Calculated properties

We ran optB88-vdW on neutral Nbᵢ in MoNbS₈W₂ (Pmm2) (24-atom cell, μi = μi(pure element)) (remark: doubtful: it includes the strain energy of another functional's geometry) and found that its defect formation energy is 0.3 eV.

We ran optB88-vdW on a (0001) film of VCo3 (about 14 Å thick) (remark: doubtful) and found that its work function is 5.0 eV.

In experiments on CsBF4 (Pnma), the formation enthalpy is -1887.8 kJ/mol (298 K). When CsBF4 (Pnma) is calculated with SCAN+rVV10 (remark: doubtful: it includes the strain energy of another functional's geometry), the formation enthalpy is -3.3 eV atom⁻¹.

We ran AM05 on Ga_Si in Co₂GePt₂Si (P4mm) (1-in-4 replacement) and found that its DOS near EF (about ±0.4 eV) is 0.962 states/eV per atom, its degree of spin polarisation around EF is -40.12 %, its total spin magnetic moment of the cell is 4.831 μ_B and its maximum spin magnetic moment on a single atom is 0.935 μ_B.

When CaPtH4 (Immm) is calculated with HSE, the unit-cell parameter a is 3.926 Å, the b-axis length is 4.820 Å, the lattice parameter c is 6.929 Å, the calculated density is 6.059 g/cm3, the average nearest-neighbor distance ⟨dNN⟩ is 1.792 Å and the shortest interatomic distance is 1.634 Å.

We ran EAM (force field) on the (001) surface of FeCo4Ni4 (I4/mmm) (5.2 Å film) and found that its surface energy σ is 1.9 J/m2.

We ran GGA-PBEsol on Hf_Nb (site 2 of 3) in C₅Nb₅Zr (P1̄) (1-in-15 replacement) and found that its DOS near EF (about ±0.4 eV) is 0.376 states/eV per atom.

When Bi_Rh in F₆MgRh (R3̄) (1-in-4 replacement) is calculated with SevenNet-0 (machine-learned potential), the ΔE_sub is -2.8 eV.